{"formula": "Ca2TeSe", "sg": "P4/mmm", "xc": "PBE+D3(BJ)", "formation energy [eV/atom]": -1.9}
{"formula": "AsFe2SbO6", "sg": "R3m, rhombohedral", "xc": "PBEsol", "remark": "not the ground state", "largest spin moment on one atom [μB]": 3.658}
{"formula": "InAl3O6", "sg": "R3, rhombohedral", "case": "+2.4% biaxial strain in the (0001) plane, other dimensions held", "xc": "HSE06@PBE", "calculated band gap [eV]": 5.0}
{"formula": "TaTi2C2Si", "sg": "P3m1, trigonal", "case": "+3% shear strain between [1-100] and [11-20]", "xc": "PBEsol", "remark": "doubtful: the average over energy may be far from the value at the Fermi level itself, and can even change the other way", "density of states within about 0.4 eV of the Fermi level [states/eV per atom]": 0.327}
{"formula": "Ti2Ru4RhAl3", "sg": "P4mm", "xc": "PET-OMat-S (machine-learned potential)", "shear modulus (Hill average) [GPa]": 99.56, "Young's modulus (Hill average) [GPa]": 255.6, "elastic constant C11 [GPa]": 339.0, "elastic constant C12 [GPa]": 128.3, "elastic constant C13 [GPa]": 121.0, "elastic constant C33 [GPa]": 352.4}
{"formula": "MnBr2", "sg": "C2/m", "case": "+1.6% biaxial strain in the (001) plane", "xc": "rVV10", "remark": "doubtful", "electron effective mass [m_e]": 2.04}
{"formula": "Hf2Au", "sg": "I4/mmm", "case": "+1.5% biaxial strain in the (001) plane, other dimensions held", "xc": "PBEsol", "mean distance to the nearest neighbour [Å]": 2.967, "shortest distance from Au to its first shell of neighbours [Å]": 2.967, "longest distance from Au to its first shell of neighbours [Å]": 3.257}
{"formula": "IrPd2NiGe2", "sg": "P-4m2, tetragonal", "xc": "PBEsol", "density of states within about 0.2 eV of the Fermi level [states/eV per atom]": 0.388}
{"formula": "Al4PAs3", "sg": "Cm, monoclinic", "case": "on the lattice of Ga4PAs3", "xc": "PW91", "calculated smallest direct gap [eV]": 1.849}
{"formula": "Al2TaCo3", "sg": "Cm", "xc": "PBEsol", "formation energy [eV/atom]": -0.2}
{"formula": "Be2SeSO2", "sg": "R3m, rhombohedral", "xc": "AM05", "formation energy [eV/atom]": -0.6}
{"formula": "Sn5GeSi4", "sg": "R3m, rhombohedral", "case": "-2% biaxial strain in the (11-20) plane", "xc": "PBEsol", "volume [Å³/atom]": 26}
{"formula": "LaFe2Si2", "sg": "I4/mmm, tetragonal", "xc": "PBE", "density of states within about 0.2 eV of the Fermi level [states/eV per atom]": 0.688}
{"formula": "H4AsF", "sg": "P63mc, hexagonal", "xc": "PET-OMAD-S (machine-learned potential)", "volume [Å³/atom]": 25}
{"formula": "Ba2TiVS6", "sg": "P-3m1, trigonal", "case": "+0.75% biaxial strain in the (0001) plane", "xc": "optB88-vdW", "calculated band gap [eV]": 0.0}
{"formula": "TiSnS3Se", "sg": "P3m1, trigonal", "xc": "LDA", "density of states within about 0.2 eV of the Fermi level [states/eV per atom]": 0.407}
{"formula": "Ga2Al2PAs3", "sg": "Cm, monoclinic", "xc": "PBE", "lattice constant a [Å]": 13.32, "lattice constant b [Å]": 4.019, "lattice constant c [Å]": 6.960, "density [g/cm³]": 4.066, "mean distance to the nearest neighbour [Å]": 2.435, "β of the conventional cell [°]": 100.0}
{"formula": "tetragonal BaCu2S2", "xc": "PBEsol", "bulk modulus [GPa]": 78}
{"formula": "Cu2SnO4", "sg": "Fd-3m, cubic", "xc": "MACE-MPA-0 (machine-learned potential)", "remark": "doubtful: the cell is unstable against strain in DFT", "elastic constant C11 [GPa]": 138.5, "elastic constant C12 [GPa]": 160.1, "elastic constant C44 [GPa]": 58.76}
{"formula": "VNbO5", "sg": "Pm", "case": "+0.8% biaxial strain in the (001) plane", "xc": "PBEsol", "volume [Å³/atom]": 12}
{"formula": "In2GaAlSb4", "sg": "Pm", "xc": "PET-OMat-S (machine-learned potential)", "elastic Debye temperature [K]": 214.6}
{"formula": "SiSn", "sg": "R-3m", "case": "+2% biaxial strain in the (11-20) plane, other dimensions held", "xc": "PET-OMat-S (machine-learned potential)", "lowest optical phonon at the zone centre (negative if imaginary) [cm⁻¹]": 53.76}
{"formula": "L12 PtNi3", "sg": "Pm-3m", "xc": "MEAM (force field)", "remark": "without LO-TO splitting", "highest zone-center phonon [cm-1]": 277}
{"formula": "delafossite YCuO2", "sg": "R-3m, rhombohedral", "case": "at 1.5 GPa", "xc": "PBEsol", "calculated smallest direct gap [eV]": 2.679}